With rev-vdW-DF2, we obtain for the loss of one H atom from adsorbed PH2 to the Cu(111) surface, leaving PH* and H* a P-H separation at the saddle point for the dissociating bond of 2.00 Å, a magnitude of the TS imaginary frequency with the slab atoms held fixed of 730 1/cm, a Bader charge on the adsorbate in the transition state (net) of -0.30 e and a zero-point energy correction to the forward activation energy of -0.12 eV.